DFT results

We ran HSE06 ΔSCF on r²SCAN+rVV10 geometries on a surface Zn atom (bonded to 4 O, and to O of the adsorbate; 1.1 Å below the adsorbate-free surface's top heavy atom) beside reacted acetic acid (split into C2H3O2 (on Zn) and H (on O)) on hydroxylated wurtzite ZnO(0001), with 5.6 bridging OH per nm² (coverage 0.92 per nm²) (remark: the slab has an unscreened polarization field; the slab's own field lowers the top's lines by roughly 0.2 eV against the substrate's; other products may be lower) and found that its core-level Zn 2p3/2 binding-energy shift (relative to the substrate's own line) is 0.29 eV.
We ran PBEsol ΔSCF on r²SCAN+rVV10 geometries on a surface Zn atom (bonded to 4 O; 1.8 Å below the adsorbate-free surface's top heavy atom) beside reacted AlMe2Cl (split into CH3AlCl (on O) and CH3 (on O)) on clean a-InGaZnO4 slab (coverage 0.86 per nm²) (remark: its lab check passed, but had no case like this; one small patch, and a learned potential made the glass; other products may be lower) and found that its core-level Zn 2p3/2 binding-energy shift (relative to the substrate's own line) is 0.22 eV.